Calculated properties

Formula & Symmetry & Functional & Remark & Formation energy [eV per atom] \\
\hline
PbSrNa₂Br₆ & #146 & r²SCAN & - & -1.9 \\
Ga₂GeTe₄ & #12 & HSE06 & - & -0.2 \\
SnZnK₂SeTe₃ & #8 & optB88-vdW & doubtful: it includes the strain energy of another functional's geometry & -0.6 \\
ZrTiC & Pmmn & PBEsol & - & -0.7 \\
ZrVInC & P-3m1 & PET-OMAD-S (machine-learned potential) & - & -0.6 \\
Al₂Ga₂In₂Sb₅As & #1 & HSE06 & - & -0.3 \\
SrB₂Se₄ & #66 & LDA & doubtful: it includes the strain energy of another functional's geometry & -0.7 \\
Al₄GaSb₅ & #44 & r²SCAN & - & -0.3 \\